First-principles data

At the r2SCAN+rVV10 level, amorphous AlHfZrOx (Al:Hf:Zr = 42:33:25) (remark: a learned potential made the glass) shows a density of 6.189 g/cm³, a Young's modulus of 152 GPa, a mean coordination of the cations of 5.76, a mean bond length of 2.018 Å and a formation energy of -3.51 eV/atom.
At the r2SCAN+rVV10 level, amorphous SnGaWOx (Sn:Ga:W = 63:27:10) (remark: a learned potential made the glass) shows a density of 6.303 g/cm³, a Young's modulus of 118 GPa, a mean coordination of the cations of 5.46, a mean bond length of 2.007 Å and a formation energy of -1.84 eV/atom.